1. SnHgCu2Se2STe (space group #8): HISS energy of mixing from Cu2HgSnSe3Te and Cu2HgSnS3Te in the Cm structure -3.055 meV/atom